DFT results

| Compound | Space group | experiment | Method | Result |
|---|---|---|---|---|
| ZnRhTi | #123 | - | PBE | crystal density 8.10 g cm⁻³; energy above the convex hull of competing phases 4 meV atom⁻¹; E_coh 4.62 eV atom⁻¹; DOS at EF 0.43 per eV per atom |
| PbBaF6 | #1 | - | r2SCAN+rVV10 | crystal density 6.34 g cm⁻³; energy above the convex hull of competing phases 29 meV atom⁻¹; E_coh 4.31 eV atom⁻¹ |
| ilmenite-type NbLiO3 | - | NbLiO3 (R3c): density 4700 kg/m³ (single crystal, trigonal 3m) | r2SCAN | crystal density 4.41 g cm⁻³; energy above the convex hull of competing phases 31 meV atom⁻¹; E_coh 6.07 eV atom⁻¹ |
| LaTlTe2 | #166 | - | r2SCAN+rVV10 | crystal density 6.65 g cm⁻³; energy above the convex hull of competing phases -2 meV atom⁻¹; E_coh 4.22 eV atom⁻¹ |
| Au2Pt | #139 | - | r2SCAN | crystal density 19.52 g cm⁻³; energy above the convex hull of competing phases 34 meV atom⁻¹; E_coh 4.11 eV atom⁻¹; DOS at EF 0.42 per eV per atom |
| NaBBr4 | #63 | - | r2SCAN+rVV10 | crystal density 3.51 g cm⁻³; energy above the convex hull of competing phases 42 meV atom⁻¹; E_coh 3.16 eV atom⁻¹ |
| Al2YC2 | #164 | - | r2SCAN | crystal density 4.33 g cm⁻³; energy above the convex hull of competing phases 38 meV atom⁻¹; E_coh 5.73 eV atom⁻¹; DOS at EF 0.19 per eV per atom |
| Cd3Nb | #221 | - | r2SCAN | crystal density 9.16 g cm⁻³; energy above the convex hull of competing phases 105 meV atom⁻¹; E_coh 2.31 eV atom⁻¹; DOS at EF 0.40 per eV per atom |
| LaKGeS4 | #4 | - | r2SCAN+rVV10 | crystal density 3.43 g cm⁻³; energy above the convex hull of competing phases -26 meV atom⁻¹; E_coh 4.60 eV atom⁻¹ |
| Al5CoY | #123 | - | r2SCAN | crystal density 3.93 g cm⁻³; energy above the convex hull of competing phases 12 meV atom⁻¹; E_coh 4.28 eV atom⁻¹; DOS at EF 0.26 per eV per atom |
| AlSeBr | #31 | AlSeBr (monoclinic, P21/m): density 2.98 g/cm³ | r2SCAN+D4 | crystal density 3.68 g cm⁻³; energy above the convex hull of competing phases -29 meV atom⁻¹ |
| TlInS2-II | R-3m | - | r2SCAN+rVV10 | crystal density 6.69 g cm⁻³; energy above the convex hull of competing phases -27 meV atom⁻¹; E_coh 3.50 eV atom⁻¹ |